Computed values

Pb-substituted In₂O₃ (Ia-3, 1.56% of In atoms replaced, dopant density 4.8×10²⁰ cm⁻³), periodic array of neutral dopants, site beside 6 O, at the undoped r2SCAN lattice, site symmetry 2, no spin-orbit coupling by LAK on r2SCAN geometries (remark: not checked against measurements; another form is close in energy, and other methods may prefer it) => shift on doping of the lowest level into which the conduction band edge splits -0.156 eV, spectral weight of the lowest level into which the conduction band edge splits 91 %, shift on doping of the second-lowest level into which the conduction band edge splits 1.142 eV, spectral weight of the second-lowest level into which the conduction band edge splits 8 %
2H-WSe2 (P63/mmc) with Br on 1.56% of the Se sites (5.0×10²⁰ cm⁻³), bulk layered crystal, periodic array of neutral dopants, at the undoped r2SCAN+rVV10 lattice, no spin-orbit coupling by LAK on r2SCAN+rVV10 geometries (remark: not checked against measurements) => shift on doping of the lowest level into which the conduction band edge splits (majority spin) -0.126 eV, spectral weight of the lowest level into which the conduction band edge splits (majority spin) 46 %, shift on doping of the second-lowest level into which the conduction band edge splits (majority spin) -0.046 eV, spectral weight of the second-lowest level into which the conduction band edge splits (majority spin) 40 %
GaSb (F-43m) with O on 6.25% of the Sb sites (1.1×10²¹ cm⁻³), periodic array of neutral dopants, at the undoped r2SCAN+rVV10 lattice, site symmetry 3m, no spin-orbit coupling by TASK on r2SCAN geometries (remark: not checked against measurements; another form is close in energy, and other methods may prefer it; its carriers are neither clearly free nor bound; the conduction band edge is ill-defined) => shift on doping of the lowest level into which the conduction band edge splits -1.123 eV, spectral weight of the lowest level into which the conduction band edge splits 53 %, shift on doping of the second-lowest level into which the conduction band edge splits 0.839 eV, spectral weight of the second-lowest level into which the conduction band edge splits 28 %, shift on doping of the third-lowest level into which the conduction band edge splits 1.190 eV, spectral weight of the third-lowest level into which the conduction band edge splits 10 %
Sn-substituted AlSb (F-43m, 3.12% Sn occupancy on the Al site, 5.4×10²⁰ cm⁻³), periodic array of neutral dopants, at the undoped r2SCAN+rVV10 lattice, no spin-orbit coupling by r2SCAN (remark: not checked against measurements; its carriers are neither clearly free nor bound; the conduction band edge is ill-defined) => shift on doping of the lowest level into which the conduction band edge splits -0.231 eV, spectral weight of the lowest level into which the conduction band edge splits 25 %, shift on doping of the second-lowest level into which the conduction band edge splits 0.019 eV, spectral weight of the second-lowest level into which the conduction band edge splits 73 %